Computed values

Within PBEsol (partly with r²SCAN force constants) + T-matrix and Boltzmann transport, the Sn(Al) defect in AlSb in F4̄3m (charge state +1, free-carrier scattering neglected, defect concentration 1 × 10²⁰ cm⁻³) (remark: the same calculation in r2SCAN missed its lab check on dopants that give free carriers; the defect's scattering is probably a little low) is found to have a mean phonon-defect scattering rate (0.5 THz) of 0.059 ns⁻¹, a mean phonon-defect scattering rate (1 THz) of 2.2 ns⁻¹, a mean phonon-defect scattering rate (1.5 THz) of 49 ns⁻¹, a mean phonon-defect scattering rate (2 THz) of 31 ns⁻¹ and a mean phonon-defect scattering rate (3 THz) of 7.6 ns⁻¹. B_i (intralayer) in free-standing monolayer 2H-WSe₂ was studied in dielectric-dependent range-separated hybrid r²SCAN, where its most stable charge with Fermi level in mid gap equals 0.00 e, its highest stable charge equals 1 e and its lowest stable charge equals -1 e. A Si atom (in Cl5Si2; bonded to 2 Cl and Si, and to O of the surface) of reacted Si2Cl6 (split into Cl5Si2 (on O) and Cl (on Si)) on dried amorphous SiO2, with strained, exposed Si and 1.4 free OH per nm² (coverage 0.69 per nm²) was studied in r²SCAN ΔSCF on r²SCAN+rVV10 geometries (remark: its lab check passed, but had no case like this; one small patch, and a learned potential made the glass; the surface is metastable, as it has a lower form; other products may be lower), where its core-level Si 2p3/2 binding energy (from the vacuum level of the adsorbate-free surface, calibrated to one measured line) equals 108.55 eV, its core-level Si 2p3/2 binding-energy shift (relative to the substrate's own line) equals -0.26 eV, its initial-state part of the Si 2p3/2 shift (relative to the substrate's own line) equals 0.44 eV and its final-state (screening) part of the Si 2p3/2 shift (relative to the substrate's own line) equals -0.70 eV. Within transition-state theory on rev-vdW-DF2//r²SCAN+rVV10 (no better than guessing on published processes), the initial uptake of MoCl5 after the inhibitor pyridine (100 Pa; a full layer wherever it stays) on bare Mo(110) vs. the (0001) face of β-Si₃N₄ with 6.0 OH and 6.0 NH per nm² (precursor partial pressure 10 Pa) (remark: this method missed its lab check on sticking probabilities; first steps on ideal surfaces, not a film's selectivity; the slab has a lower form; this approach missed its lab check on selectivity; uptake on Mo(110) may be too high; uptake on hydroxylated Si3N4 may be too high) is found to have a log10 of the uptake rate on Mo(110) over that on hydroxylated Si3N4 (250 °C) of 6.5. The reaction RuO4 → RuO3* + O* on Ru(0001) with a (2×2) overlayer of 0.25 ML O in hcp hollow sites (cell footprint 1.01 nm²) was studied in optB88-vdW//r²SCAN+rVV10 (remark: r2SCAN+rVV10 missed its lab check on barriers; its electronic state is in doubt), where its transition-state energy (relative to the separated reactants) equals -2.84 eV. An ordered monolayer of the alcohol C10H5F17O (R-OH → RO* + H*, R = 1H,1H,2H,2H-perfluorodecyl, H* on a surface anion) on adsorbate-free Cu₂O(111) was studied in rev-vdW-DF2 (remark: this kind of calculation missed its lab check; a non-stoichiometric surface may be more stable; at one density or more, protons moved, so the layer isn't quite the equation's product; at one density or more, includes a rearrangement of the surface; at one density or more, the reference surface relaxed to a lower form), where its packing density with the lowest energy per molecule (out of 1.61, 2.15 and 3.23) equals 3.23 molecules/nm². Within B2GP-PLYP-D3(BJ)//ωB97X-D3(BJ), the gas-phase dissociative ionization e⁻ + NiI → Ni + I⁺ + 2 e⁻ (remark: not checked against measurements; includes a large, rough spin-orbit shift) is found to have a thermochemical threshold energy at 0 K of 13.18 eV. F at the Σ3 (112)[1-10] symmetric tilt grain boundary in fcc Rh (substituting for Rh, 1.41 solute atoms per nm²) was studied in r²SCAN + Landauer transport (remark: this method missed its lab check on pure metals' clean boundaries; may not be converged), where its specific resistance added to the clean boundary's equals 0.063 fΩ m², its specific resistance equals 0.430 fΩ m², its mean electron reflection probability equals 49.9 % and its Landauer conductance per area equals 1.159 ×10¹⁵ S/m². Within DD-PBE0 on HSE06 geometries, the Cu(Si) defect in 4H-SiC (4H polytype, charge +1, spin 1, on the hexagonal site of Si, about C1 symmetry, nucleus: C with 3 Si at 1.87 Å and 1 Cu at 2.02 Å, with the most spin, mean of 2 alike) is found to have an isotropic ¹³C hyperfine coupling a of 24.3 MHz, an axial ¹³C hyperfine coupling b (A∥ = a + 2b) of 17.6 MHz and a net spin on the atom (in its Voronoi cell) of 0.387 electrons. Within r2SCAN, a Ga atom (bonded to 4 O at 1.79 to 1.90 Å) in amorphous In-Ga-Zn-O (In:Ga:Zn = 1:2:1) (sample 4, generated by quenching, no defect introduced) (remark: such values missed their lab check; a learned potential made the glass) is found to have a quadrupole coupling C_Q of ⁷¹Ga of -16.9 MHz and a field-gradient asymmetry η of 0.72. the reaction CH3NH2* → CH2NH2* + H* on Si-terminated IrSi(011) (axes b < a < c) was studied in RPBE//rev-vdW-DF2, where its activation barrier from the adsorbed reactant equals 1.72 eV and its energy of the transition state relative to the gas-phase reactant equals 0.79 eV. Off-center O on Al's site in Al3Ir in P63/mmc (the 2b Al site) was studied in RPBE + defect scattering theory (remark: not checked against measurements; the lattice has imaginary phonons in one or more functionals), where its residual resistivity in the dilute limit (averaged over directions) equals 72.3 μΩ cm per at.%. A surface F atom (bonded to 3 Y; 0.3 Å below the surface's top heavy atom; one of 15 alike) of fluorinated bixbyite Y₂O₃(111) surface (9.3 F/nm²) was studied in r²SCAN+rVV10 (remark: one of several forms of this termination), where its shortest bond length F-Y equals 2.29 Å and its longest bond length F-Y equals 2.46 Å. Within HSE06 + one-dimensional multiphonon theory, the Se(O) defect in InGaZnO₄ in P2/m (cation-ordered model, O sublattice site surrounded by 2 Ga + 2 Zn at 2.03 Å on average, spin moment 1 μB at charge +3 and 0 μB at charge +2, higher-energy local minimum at charge +3) (remark: one charge is never the lowest (negative U); one charge would lose its carrier to a band; other routes probably dominate; such values missed their lab check badly, and real capture can be far faster) is found to have a direct multiphonon capture cross-section at 300 K (electron capture at charge +3) of 2.9e-21 cm², a direct multiphonon capture cross-section at 150 K (electron capture at charge +3) of 1.2e-23 cm², a direct multiphonon capture cross-section at 450 K (electron capture at charge +3) of 9.9e-20 cm², a direct multiphonon capture coefficient at 300 K (electron capture at charge +3) of 6.8e-14 cm³/s and an activation energy of the capture cross-section near 300 K (electron capture at charge +3) of 0.23 eV. An O atom (neighbours Ga at 1.78 Å (which has 4 O), Ga at 1.82 Å (3 O); 3.84 Å from the defect) at an O vacancy holding one H (charge -1; as H on metal; the missing O was bonded to 2 Ga and 2 Zn; nearest metals Zn at 1.9 Å, Ga at 2.1 Å, Ga at 2.1 Å, Zn at 2.2 Å and Zn at 3.2 Å) in Ga-Zn-O in the amorphous phase (Ga:Zn at. ratio 1:1) was studied in LAK ΔSCF on r²SCAN geometries (remark: not checked against measurements; a learned potential made the glass; metals trap two of the electrons, and in HSE06 such forms are almost never as stable as charge +1; without the cell's charged background, about 0.2 eV higher per unit of positive charge), where its core-level O 1s binding-energy shift (relative to its element's mean in the defect-free film) equals -1.24 eV. An O atom (neighbours In at 2.03 Å (which has 5 O), In at 2.21 Å (5 O), In at 2.29 Å (6 O), In at 2.29 Å (6 O); 2.66 Å from the defect) at an O vacancy holding one H (charge +1; as H on metal; the missing O was bonded to 4 In; nearest metals In at 1.9 Å, In at 2.2 Å, In at 2.3 Å, In at 2.5 Å and In at 3.7 Å) in In₂O₃ in the amorphous phase was studied in r2SCAN (remark: such values missed their lab check; a learned potential made the glass), where its quadrupole coupling C_Q of ¹⁷O equals 3.06 MHz and its field-gradient asymmetry η equals 0.49. Within B2GP-PLYP-D3(BJ)//ωB97X-D3(BJ), the gas-phase dissociative ionization e⁻ + SnH3Ph → SnH3 + Ph⁺ + 2 e⁻ (remark: not checked against measurements) is found to have a thermochemical threshold energy at 0 K of 11.56 eV. Within ωB97M-V//ωB97X-D3(BJ), gaseous NiCl(SMe2) (name: chloro(dimethyl sulfide)nickel) (remark: not checked against measurements) is found to have an adiabatic ionization energy of 7.82 eV. Within transition-state theory on ωB97M-V//PBE0-D3(BJ), the gas-phase reaction GaI3 + HF → GaFI2 + HI (remark: not checked against measurements; the saddle lies below the separated products; the barrier from the reactants' complex may be much higher) is found to have a log10 of the rate per molecule in s⁻¹ under 100 Pa of the co-reactant (200 °C) of -0.7, a log10 of the rate per molecule in s⁻¹ under 100 Pa of the co-reactant (300 °C) of 0.0 and a log10 of the rate per molecule in s⁻¹ under 100 Pa of the co-reactant (400 °C) of 0.5. Within PBE0-D3(BJ)/SMD//B3LYP-D4 with 12 explicit outer waters, F⁻ coordination to aqueous [MoF(H₂O)₅]²⁺ forming [MoF₂(H₂O)₄]⁺ and releasing H₂O (remark: the same calculation in ωB97M-V/SMD missed its lab check; the method's mean absolute error on like measurements is 2.2 log units) is found to have a log10 of the binding constant at 25 °C of 2.7. Th at the Ir(111)/TiN(111) coincidence interface with N-terminated TiN (one solute per 1.02 nm² of interface, lattice-matched at 16:13 surface cells with a 13.9° twist, mismatch strain of 0.8% and 0.8% taken up by TiN) was studied in PBEsol (remark: not checked against measurements; an idealized interface, with no sites tried inside the TiN), where its segregation energy from a substitutional site in bulk Ir (negative if bound) (most stable site) equals -5.34 eV. Within r²SCAN+rVV10, AlMe3 adsorbed on hydroxylated monoclinic HfO2(001), with 7.6 bridging OH per nm² (molecular adsorbate, areal density 0.95 nm⁻²) (remark: not checked against measurements) is found to have an adsorption energy (against half a free Al2Me6 molecule) of -1.25 eV. the molybdenum (111) surface with adsorbed CH (1.2 nm² of surface per periodic cell) was studied in optB88-vdW//rev-vdW-DF2 (remark: the surface itself rearranges), where its mean formation energy per adsorbate (13.3 per nm², against CH4(g) and H2(g)) equals 1.23 eV. Within B2GP-PLYP-D3(BJ)//ωB97X-D3(BJ), the gas-phase dissociation ZnBr → Zn + Br (remark: not checked against measurements) is found to have a bond dissociation energy at 0 K of 1.63 eV.